Calculated properties

With PBEsol, we obtain for MgPt4Ni3Pd (space group Fmm2) a net spin moment of 0.2 μB/atom.
Calculations on the (100) face of monoclinic FeNi4Al (space group C2/m) (7.6 Å film) with HSE06 yield a net spin moment of 1.0 μB/atom.
With HSE06, we obtain for the (110) face of tetragonal PdNiCu (space group I4mm) (7.5 Å film) (remark: doubtful: the cells may be in different spin or electronic states, so their differences needn't come from the stated change) a net spin moment of 0.3 μB/atom.
With PBEsol, we obtain for the (100) surface of Mo2CoNi (space group I4/mmm) (3.7 Å film) a net spin moment of 0.0 μB/atom.
Calculations on rhombohedral CoNi2Cu5 (space group R3m) with r2SCAN yield a net spin moment of 0.4 μB/atom.
Calculations on the (10-10) face of hexagonal Y2RuFe3 (space group P63/mmc) (4.4 Å film) with PBEsol yield a net spin moment of 1.2 μB/atom.
Calculations on the (101) surface of Ruddlesden-Popper Sr3Fe2O6 (space group I4/mmm) (7.5 Å film) with PBEsol (remark: not the ground state) yield a net spin moment of 0.8 μB/atom.
With PBEsol, we obtain for the (010) face of orthorhombic USi (space group Pnma) (3.5 Å film) a net spin moment of 1.4 μB/atom.